Computed values

ordered Mg0.75Cd0.25S in P-43m, -1.5% strain applied along the [001] axis; HSE06; calculated smallest direct gap: 3.727 eV
HfWSi2C4 in P3m1; PBEsol; calculated band gap: 0.00 eV
AlNiPt2 in P4/mmm; vdW-DF-C09; net magnetic moment: 0.11 μB/atom
Rh3PtGa2 in P2/m, +3% biaxial strain in the (001) plane; MACE-MPA-0 (machine-learned potential) (remark: without LO-TO splitting); highest zone-center phonon frequency: 220 cm-1
NbVF6 in I4/mmm, +1.5% isotropic strain within the (001) plane; MACE-MPA-0 (machine-learned potential); highest zone-centre vibration of the computed cell: 513.0 cm⁻¹; energy relative to the unstrained cell: 4.982 meV/atom; mean in-plane stress, positive in tension: 2.947 GPa
BeSiP2 in Pna21; PBEsol (remark: doubtful); mean electronic relative permittivity: 9.791; long-wavelength refractive index (mean over directions): 3.129
Hg2Ge2N3As in C2; r²SCAN; formation energy: 0.32 eV/atom
MgCN2 in R-3m, +1.5% isotropic strain within the (0001) plane; LDA; energy relative to the unstrained cell: 2.135 meV/atom; mean in-plane stress, positive in tension: 2.693 GPa